RPBE//r²SCAN+rVV10 gives the reaction 1/2 Cl2(g) → Cl(surface) on Ni(111) surface carrying 14.4 adsorbed chlorine atoms per nm², with no termination before adsorption (cell area 0.62 nm²) (remark: r2SCAN+rVV10 missed its lab check; a rebuilt layer, which a real surface needn't reach; its electronic state is in doubt) a mean reaction energy (from zero up to this coverage) of -0.85 eV and a mean reaction energy (from 9.6 per nm² up to this coverage) of -0.44 eV.

r²SCAN+rVV10 predicts that an O atom (in C2H5O; bonded to C, and to 3 Ta of the surface) of reacted EtOH (split into C2H5O (on Ta) and H (on Ta)) on bare Ta(110) (coverage 0.81 per nm²) (remark: other products may be lower) has a bond length O-C of 1.47 Å, a shortest bond length O-Ta (to the surface) of 2.17 Å, a longest bond length O-Ta (to the surface) of 2.22 Å and a height above the adsorbate-free surface's top heavy atom of 1.3 Å.

CCSD(T)//ωB97X-D3(BJ) predicts that dissociative electron attachment to gas-phase SOF$_{2}$ yielding SOF⁻ + F (remark: not checked against measurements) has a thermochemical threshold energy at 0 K of 2.63 eV.

DFT (r2SCAN) predicts that grain-boundary Cl in fcc Cu, S11 (113)[1$\bar{1}$0] symmetric tilt boundary (on a Cu site at a distance of 1.2 Å from the grain boundary plane, 1 solute atom per 0.85 nm² of boundary) (remark: this method missed its lab check) has a segregation energy from a substitutional site in bulk Cu (negative if bound) of -0.51 eV.

CCSD(T)//ωB97X-D3(BJ) predicts that the gas-phase electron-impact dissociative ionization e + TiH$_{2}$ → TiH⁺ + H + 2e (remark: not checked against measurements) has a thermochemical threshold energy at 0 K of 9.35 eV.

HSE06+rVV10 on r²SCAN+rVV10 geometries gives one Y atom on free-standing monolayer 1T-PtSe2 with one Se vacancy in the upper face (remark: the same calculation in r2SCAN+rVV10 missed its lab check) an energy relative to the free atom (at the transition state for passing through) of -5.22 eV and an energy relative to an adatom on the pristine sheet (at the transition state for passing through) of -0.47 eV.

hybrid DFT (HSE06) predicts that Al-doped tetragonal (P42/nmc) HfO$_{2}$ with Al on 6.25% of cation sites and compensating vacancies on 1.56% of O sites (fully relaxed Hf$_{30}$Al$_{2}$O$_{63}$ supercell, one special quasi-random structure) (remark: not checked against measurements; the tetragonal cell is distorted, and is tetragonal only on average) has a shortest edge of the pseudocubic cell of 5.061 Å, a middle edge of the pseudocubic cell of 5.062 Å and a longest edge of the pseudocubic cell of 5.180 Å.

r²SCAN+rVV10 gives a shorted capacitor of wurtzite AlN (0001) between Mo(110) electrodes (10 cation planes thick, bcc Mo strained to fit the film, abrupt single-domain model) (remark: not checked against measurements) an out-of-plane polarization in the film's middle as a share of the bulk's of 101 %.